Formula, Symmetry, Theory, Remark, Maximum zone-center phonon frequency (no LO-TO splitting) [cm-1]
Ga₂CoRh₃, P3̄m1, DFT-r2SCAN, without LO-TO splitting, 235